| Formula | Space group | Method | Result |
|---|---|---|---|
| TaMo4C5 | P63/mmc | GGA-PBEsol | net moment 0.0 μB/atom |
| TaZrN (001) surface | P4/nmm | RPBE | adsorption energy of O by RPBE -0.06 eV |